First-principles data

[r2SCAN meta-GGA] (0001) rhombohedral K1 La1 Te4 Th2 surface (R-3m, rhombohedral): specific surface energy = 0.4 J/m2